Computed values

| crystal | symmetry | system | experiment | theory | remark | total magnetic moment per atom [μB per atom] |
|---|---|---|---|---|---|---|
| MnFe3PtNi | Pmm2 | at 7.5 GPa | - | HSE12 | - | 2.35 |
| Ni4Pd4Fe | I4/mmm | -1.5% biaxial strain in the (110) plane | - | BEEF-vdW | - | 0.78 |
| MnGa4CuSe8 | R3m | +3% biaxial strain in the (0001) plane | - | DFT (PBEsol) | - | 0.26 |
| ZnSnEu3Te5 | R3m | at 1 GPa | - | DFT (PBEsol) | - | 2.10 |
| CrNi4Se8 | F-43m | - | - | DFT (r2SCAN) | not the ground state | 0.45 |
| PdMn | P4/mmm | at 6 GPa | - | WC | not the ground state | 2.17 |
| CoRu3 | Imm2 | - | - | DFT-LDA | - | 0.07 |
| ErTlS2 | P63/mmc | - | - | hybrid DFT (HSE06) | - | 0.74 |
| SnFeCaSrO6 | F-43m | - | - | hybrid DFT (HSE06) | - | 0.40 |
| Pt9FeCr2 | P4/mmm | - | - | hybrid DFT (HSE06) | - | 1.11 |
| PtAg2Ti | P4/mmm | - | - | DFT (r2SCAN) | - | 0.37 |
| Sr4TiCoO8 | Cmmm | - | - | DFT (PBEsol) | - | 0.07 |
| NdPd2Sn2 | I4/mmm | on the lattice of NdPd2Ge2 | - | DFT (r2SCAN) | doubtful: the cell isn't fully relaxed | 0.70 |
| CrPd2O6 | C2/m | spins alternating (110) planes | - | rev-vdW-DF2 | - | 0.00 |
| Ta4ZrFe5 | P4/mmm | at 6 GPa | - | DFT (PBEsol) | - | 0.36 |
| WUB4 | Cmmm | - | - | DFT-LDA | - | 0.00 |
| CrRb3Te4 | I-43m | - | - | N12 | - | 0.12 |
| CrFePt6 | P4/mmm | - | - | vdW-DF-cx | - | 0.91 |
| IrSc2Lu4O12 | P1 | - | - | hybrid DFT (HSE06) | - | 0.16 |
| Zn3PrBi2 | P-3m1 | - | - | DFT (PBEsol) | - | 0.42 |
| GaMn2Nb | Fm-3m | on the lattice of MoMn2Ga | - | DFT (PBEsol) | - | 0.49 |
| Al2Ir3Mn | P-3m1 | spins up-down-up-down | - | N12 | - | 0.00 |
| AlGaNi2CoFeZr2 | Pmm2 | - | - | DFT (PBEsol) | - | 0.06 |
| FeSrBaSbO6 | F-43m | - | - | PBEsol+SOC | - | 0.50 |
| MnKRbF6 | F-43m | spins parallel | - | WC | - | 0.33 |
| AuPt4Mn5 | P4/mmm | spins alternating (100) planes | - | DFT (PBEsol) | - | 0.00 |
| Al3Fe2Mn | Cmmm | on the lattice of MnFe2Ga3 | - | DFT (PBEsol) | - | 0.95 |
| AuNi3 | P63/mmc | on the lattice of Ni3In | unstrained Ni0.75Au0.25 (alloy, Fm-3m): saturation moment per atom = 0.32 μB (quenched solid solution, from saturation magnetisation extrapolated to 0 K) | DFT (r2SCAN) | - | 0.51 |
| Pt2Rh3Co3 | Pmm2 | - | - | DFT (PBEsol) | - | 1.03 |
| CuNi2 | P-3m1 | -1.5% biaxial strain in the (0001) plane | - | DFT (PBEsol) | - | 0.29 |
| C4H14Br2CoN2O6 | P21/c | on the lattice of C4H14Cl2CoN2O6 | - | DFT (PBEsol) | - | 0.10 |
| PdMnSeS3 | Cm | +1.6% uniaxial strain along [010] | - | r²SCAN+rVV10 | - | 0.49 |